Computed values

Ge2SiN4 (R3m) by rVV10 => cell volume per atom 10.0 Å3/atom
Ti2Ag (I4/mmm) by EAM (force field) => cell volume per atom 17.9 Å3/atom